Calculated properties

gas-phase dissociative electron attachment e⁻ + InMe(NH2) → InMe + NH2⁻ by B2GP-PLYP-D3(BJ)//ωB97X-D3(BJ) (remark: not checked against measurements) → thermochemical threshold energy at 0 K 0.93 eV